amorphous InGaZnO4 (cooled at 3 K/ps), O atom (bonded to 1 In and 2 Zn; 2.77 Å from the defect) at interstitial H (charge -1; as H on metal; nearest metals Zn at 1.8 Å, Zn at 2.0 Å, Ga at 2.0 Å, Ga at 2.8 Å and Zn at 3.1 Å) by LAK on r2SCAN geometries (remark: such values missed their lab check; a learned potential made the glass; usually not the lowest form at this charge) → ¹⁷O NMR quadrupolar coupling parameter C_Q 1.29 MHz